| crystal | symmetry | theory | electron-phonon resistivity at 300 K [uOhm cm] |
|---|---|---|---|
| LiAg | Fd-3m | r2SCAN meta-GGA | 8.5 |
| phi-AgIn2 | I4/mcm, No. 140 | DFT (PBEsol) | 9.9 |